{"formula": "Co2PdSn4", "sg": "R-3m, No. 166", "xc": "MACE-MPA-0 (machine-learned potential)", "V/N [Å³/atom]": 19.4}
{"formula": "NbMoSi4", "sg": "C2/m, No. 12", "case": "pressure: 1.5 GPa", "xc": "HSE06", "V/N [Å³/atom]": 13.8}
{"formula": "CdZn2Se3", "sg": "P3m1, No. 156", "case": "pressure: 3 GPa", "xc": "r2SCAN", "V/N [Å³/atom]": 23.6}
{"formula": "Sr7CaN4", "sg": "R3m, No. 160", "xc": "r2SCAN+SOC", "V/N [Å³/atom]": 29.0}
{"formula": "HfMnAu4", "sg": "P4/mmm, No. 123", "case": "pressure: 8 GPa", "xc": "MS-B86bl", "V/N [Å³/atom]": 16.6}
{"formula": "VWIr2", "sg": "Cmmm, No. 65", "xc": "r2SCAN", "V/N [Å³/atom]": 14.3}
{"formula": "AlB3SbAs3", "sg": "Pm, No. 6", "xc": "PET-OMat-S (machine-learned potential)", "V/N [Å³/atom]": 17.3}
{"formula": "RbCdP", "sg": "P-6m2, No. 187", "xc": "HSE06", "V/N [Å³/atom]": 30.6}